DFT results

[Zn(NO3)2(H2O)4](aq), octahedral, singlet, ligand bound by 2 O; ligand, in any protonation state: nitrate
functional: ωB97M-V/SMD//B3LYP-D4 with no outer waters
Zn–O(ligand) Wiberg bond index: 0.11
smallest Wiberg bond order among the Zn–OH2 bonds: 0.11
maximum Zn–OH₂ Wiberg bond index: 0.12